crystal & symmetry & system & functional & median optical transition energy E$_{med}$ [eV] \\
\hline
FNa$_{3}$Te & Pm$\bar{3}$m, No. 221 & S$_\text{Te}$ center, 1/8 substitution & MS-PBEl & 6.134 \\
AlCu$_{2}$GaS$_{4}$ & Fmm2, No. 42 & - & r²SCAN & 6.158 \\